DFT results

At the r2SCAN+D4 level, BiSbTe₂Se (R3̄m) shows a magnetic moment of 0.0 μB/atom. At the DFT-r2SCAN level, magnesium thioindate (MgIn₂S₄) (I4̄) shows a ρ_calc of 3.55 g cm⁻³, an E_compound − E_competing phases of 40 meV/atom and a cohesive energy Ec of 3.62 eV per atom. As measured, MgIn2S4 (spinel, Fd-3m) has a density of 4.132 g/cm³ (X-ray density). At the r2SCAN+rVV10 level, Na2NpF6 (P321) (remark: the magnetic order is undecided) shows a magnetic moment of 0.3 μB/atom. According to DFT-r2SCAN, CaY₄Si₃O₁₃ (P6₃) has a cell volume per atom of 12 A^3/atom.